DFT results

compound; symmetry; system; functional; remark; result
SnF₃⁻ + Cl dissociation channel of electron attachment to an isolated SnF₃Cl molecule; -; -; B2GP-PLYP-D3(BJ)//ωB97X-D3(BJ); not checked against measurements; reaction threshold energy from thermochemistry at 0 K -0.68 eV
sapphire (Al₂O₃); -; copper interstitial defect, charge +3, spin 1, about S6 symmetry, nucleus: O with 4 Al at 1.91 to 2.12 Å and 1 Cu at 1.92 Å, 1.92 Å from the atom with the most spin, mean of 6 alike; HSE; -; site-projected net spin of p character (PAW sphere) 0.138 electrons
fcc Rh(111) / 1 atomic plane of bcc Mo(110) / fcc Rh(111) junction; -; stacking sequence from the bottom, 6:5:6 surface-cell match, coherency strain at most 3%, relative azimuthal rotation of close-packed rows between neighbours 19° then 19°, twin relationship between the leads; r²SCAN; "an idealized interface; a layer is distorted or partly rebuilt"; "out-of-plane separation Δz between adjacent Mo and lower Rh layers 2.16 Å; minimum Rh-Mo distance between the bottom Rh layer and the Mo layer 2.62 Å"
La_Hf in W(001)/o-Hf₀.₅Zr₀.₅O₂/W(001); -; site 2.4 Å from the electrode's outer plane (interface 1), 6 O neighbours, 7.5×10¹³ /cm²; HSE; "one site in one model; includes another atom's leaving its site; a hybrid's energy for a metal is a doubtful reference; not checked against measurements"; energy to form the defect with electrons exchanged at the electrode Fermi level and atoms with dhcp lanthanum and hcp hafnium -0.65 eV
shorted PbZr₀.₅Ti₀.₅O₃-based FeCAP (P4mm phase, (001) orientation) with Ag(001) electrodes; -; 17 cation planes thick, ending in PbO, ordered alloy, fcc Ag strained to fit the film, single domain, planes counted from the interface that the polarization points away from; r2SCAN+rVV10; "not checked against measurements; an interface reacted"; "out-of-plane polar cation–anion displacement δ_z in cation plane 13 0.47 Å; out-of-plane polar cation–anion displacement δ_z in cation plane 14 0.35 Å; out-of-plane polar cation–anion displacement δ_z in cation plane 15 0.47 Å; out-of-plane polar cation–anion displacement δ_z in cation plane 16 0.36 Å; out-of-plane polar cation–anion displacement δ_z in cation plane 17 0.43 Å"
hydrogen-covered silicon (110) surface; -; "reaction GeH4(g) + H* → GeH3* + H2(g) (exchange with a surface group; the molecule's Ge atom gives one of its own H atoms to the leaving group, and takes the surface's) at a surface Si atom, surface cell area 1.25 nm²"; ωB97M-V//r2SCAN+rVV10 with a CCSD(T) cluster correction; not checked against measurements; "E_a (relative to the adsorbed state) 2.22 eV; E_TS − E(separated reactants) 2.03 eV; barrier for the back reaction of the adsorbed products 2.30 eV; overall energy barrier including desorption (largest rise from any state to a later one) 2.22 eV"
PdLi; P6̄m2, no. 187; -; RPBE + Boltzmann transport; the same calculation in r2SCAN missed its lab check; "electron-phonon resistivity at 673 K along [100] 6.04 uOhm cm; ρ_ph along the c axis at 673 K 22.1 uOhm cm; average electrical resistivity over crystal directions at 673 K, phonon scattering only 7.97 uOhm cm"
reaction BH(AsH₃)(g) + e⁻ → B(AsH₃)⁻(g, weakly bound fragment complex) + H(g); -; -; r2SCAN-D4//ωB97X-D3(BJ); "not checked against measurements; a ground state's spin is unsure; a species has a lower, rearranged form; the neutral has a lower form"; reaction threshold energy from thermochemistry at 0 K 2.77 eV
regular Si-Si bond with added H near the interface of SiO2 on Si(001); -; 0.2 Å deep in a-SiO₂, measured from interface 2; HISS; "one site in one model; the passivant doesn't stay bonded at the defect; the defect moves or rebonds away from this site; not checked against measurements"; "E_b(H) at constant q = 0 (vs. free H atom, E_b > 0 means bound) 1.21 eV; hydrogen binding energy referenced to the free atom for a Fermi level at the silicon valence band edge (positive when bound) 2.14 eV; binding energy E_b with respect to a free H atom (E_F at Si mid-gap, E_b > 0 if bound) 1.43 eV"
thermal ALD of CoAl on Al/Co-terminated CoAl(110) from Co(iPr-amd)2, then AlH(CH3)2; -; doses: 10 Pa for 2 s then 100 Pa for 10 s, with 5 s purges, iPr-amd: N,N'-diisopropylacetamidinate; a mean-field microkinetic model on RPBE//rev-vdW-DF2 (worse than guessing on published processes); "this model missed its lab check; the precursor already loosens a ligand as it lands; the model has no sink for the precursor's carbon, so any that stays limits growth; the precursor may be bound too weakly, as this method favours another spin; no growth of CoAl, with solid C favoured; that may be false, as this functional puts deposition too far uphill; the co-reactant alone keeps depositing its own metal; not yet steady"; "net Al GPC at 300 °C 0.63 atoms/nm²; net Co GPC at 300 °C 0.00 atoms/nm²"
(110) face of zinc-blende ZnS covered with one H₂S per outermost zinc atom, with one in three molecules dissociated into SH and H; -; "band of the bend of SH bonded to three Zn (mixed with the rock of SH2 bonded to Zn; bend of SH bonded to Zn; 5 modes per cell), 1.2 nm² supercell"; GGA-PBEsol; "not checked against measurements; rough, from few k-points"; infrared intensity per cell, sum of the two in-plane polarizations 89 km/mol
an antiparallel bilayer of boron phosphide on MoS2 in AbA Ba stacking; -; sites lettered from the bottom, anions in capitals, strained to a common lattice; DFT-LDA; not checked against measurements; calculated bandgap 0.81 eV
added oxygen atom in amorphous Ta₄N₅; -; no ZPVE, mean of per-cell values; PBEsol on rescaled r2SCAN geometries; "not checked against measurements; a lower path may have been missed; for H in metallic glasses such barriers are mostly above the measured ones; a learned potential made the glass"; per-atom permeation barrier with respect to gaseous triplet O₂ -0.87 eV
interstitial F in amorphous In-Ga-Zn oxide (In:Ga:Zn = 5:1:6); -; charge -1, as a fluoride ion, with F bonded to Zn at 1.95 Å, Zn at 2.10 Å, Zn at 2.32 Å; r²SCAN; a learned potential made the glass; "maximum harmonic wavenumber ν̃_max of the defect atoms, host held fixed 373 1/cm; Bader charge on that F atom -0.79 e"
amorphous indium gallium zinc oxide with an atomic ratio of In:Ga:Zn = 3:1:2; -; "O atom (bonded to 1 In and 2 Zn; to 1 In and 4 Zn without the defect; 2.96 Å from the defect) at an O vacancy (charge +2; the missing O was bonded to 2 In, 1 Ga and 1 Zn; nearest metals In at 2.1 Å, In at 2.3 Å, Ga at 2.4 Å, Zn at 2.9 Å and Ga at 3.3 Å)"; HSE06 on r2SCAN geometries; "such values missed their lab check; a learned potential made the glass; includes a lasting rearrangement of the glass"; ¹⁷O quadrupolar coupling constant C_Q 3.01 MHz
amorphous Ga₂O₃; -; "Ga atom (with a share of the trapped electrons; neighbours O at 1.88, 1.96 and 1.99 Å; nearest metal Ga at 2.41 Å; 1.9 Å from the defect) at an O vacancy holding one H (charge -1; as H on metal; the missing O was bonded to 3 Ga; nearest metals Ga at 1.7 Å, Ga at 1.9 Å, Ga at 2.3 Å, Ga at 3.4 Å and Ga at 3.6 Å)"; r²SCAN; "such values missed their lab check; a learned potential made the glass; metals trap two of the electrons, and in HSE06 such forms are almost never as stable as charge +1; the sign means little, as η is near 1"; "quadrupole interaction constant C_Q of the ⁷¹Ga nucleus -29.7 MHz; quadrupole asymmetry parameter η 0.94"